{"compound": "La2Rh4SnSb3", "space_group": "P-4m2", "method": "DFT (r2SCAN)", "resistivity times mean free path along worst axis [×10⁻¹⁶ Ω m²]": 36.6, "spin polarisation of current [%]": 12}